{"formula": "4H-CSi", "case": "C_Si-C_i associate, 4H polytype, charge -1, spin 1/2, on the quasi-cubic site of Si, about Cs symmetry, nucleus: C with 1 C at 1.54 Å and 3 Si at 1.88 to 1.99 Å, 1.54 Å from the atom with the most spin", "xc": "hybrid DFT (HSE06)", "¹³C hyperfine A-tensor eigenvalue closest to zero [MHz]": -16.1, "principal ¹³C hyperfine coupling constant of intermediate magnitude [MHz]": -21.7, "largest-magnitude principal value of the ¹³C hyperfine tensor [MHz]": -24.0, "core-polarization contribution to the ¹³C isotropic hyperfine coupling constant [MHz]": 0.63}